DFT results

Crystal & Theory & Remark & Activation barrier from the adsorbed reactant [eV] \\
\hline
dissociation of adsorbed BHOC(CH$_{3}$)(CHC(CH$_{3}$)(O)) into adsorbed BOC(CH$_{3}$)(CHC(CH$_{3}$)(O)) and an adsorbed H atom on the (321) surface of Mo & rev-vdW-DF2 & this method missed its lab check & 0.20 \\